First-principles data

PBEsol predicts that orthorhombic Ag2HgGeSe2Te2 (space group Fmm2) (uniaxial ε_[100] = +3%, ε_⊥ = 0) (remark: without LO-TO splitting) has a top zone-centre optical mode of 226 cm-1.
rVV10 predicts that B20 RuSi has a lowest optical phonon frequency at Γ (imaginary shown as negative) of 155.3 cm-1.
r2SCAN predicts that rhombohedral MgZn4S4Se (space group R3m) has a lowest optical phonon frequency at Γ (imaginary shown as negative) of 43.19 cm-1, a one-third of the trace of the high-frequency dielectric tensor of 5.223, a mean long-wavelength refractive index of 2.285 and a birefringence (n_e − n_o) of -0.022.
r2SCAN gives orthorhombic TaVNi6 (space group Cmmm) a theoretical E_gap of 0.00 eV.
r2SCAN+D3(BJ)-ATM predicts that hexagonal ordered Ba0.5Ca0.5S (space group P6_3/mmc) has a static relative permittivity of 11.0.
PBEsol gives rhombohedral AuBiS2 (space group R-3m) (remark: without LO-TO splitting) a top zone-centre optical mode of 395 cm-1.
r2SCAN gives trigonal PbGe5 (space group P3m1) (remark: without LO-TO splitting) a top zone-centre optical mode of 270 cm-1.
HSE06 predicts that cubic AlVO4 (space group F-43m) ((001) plane strained biaxially by +2%, remaining dimensions unchanged) has a theoretical direct band gap of 5.134 eV, an energy relative to the unstrained structure of 11.17 meV atom⁻¹ and a mean in-plane normal stress in the tension-positive convention of 4.152 GPa.